DFT results

Within r²SCAN, orthorhombic GdTa<sub>3</sub>O<sub>9</sub> [Pnma, #62] is found to have a K<sub>0</sub> of 185 GPa.
ScMo2O6 [P21/c] was studied in r²SCAN, where its K<sub>0</sub> equals 222 GPa.
Within r²SCAN, tetragonal Al<sub>2</sub>BiP [P-4m2, #115] is found to have a K<sub>0</sub> of 63 GPa.
monoclinic La<sub>6</sub>Ge<sub>2</sub>SbTe<sub>3</sub> [C2/m, #12] was studied in r2SCAN+rVV10, where its K<sub>0</sub> equals 58 GPa.
Within r²SCAN, monoclinic Cu<sub>2</sub>GaSe<sub>2</sub>S [Cc, #9] is found to have a K<sub>0</sub> of 76 GPa.
tetragonal Ta<sub>3</sub>MnRu<sub>4</sub> [P4/mmm, #123] was studied in r²SCAN, where its K<sub>0</sub> equals 251 GPa.
Within r2SCAN+rVV10, orthorhombic UVC<sub>2</sub> [Pnma, #62] is found to have a K<sub>0</sub> of 253 GPa.
rock-salt ThGe was studied in r2SCAN+rVV10, where its K<sub>0</sub> equals 93 GPa.
Within r²SCAN, Sc5SbTe4 [R-3m] is found to have a K<sub>0</sub> of 68 GPa.
CuAuSn [F-43m] was studied in r²SCAN, where its K<sub>0</sub> equals 102 GPa.
Within r²SCAN, tetragonal LaZn<sub>3</sub>Si [I4mm, #107] is found to have a K<sub>0</sub> of 85 GPa.
Within r2SCAN+rVV10, trigonal Ti<sub>3</sub>O [P-31c, #163] is found to have a K<sub>0</sub> of 170 GPa.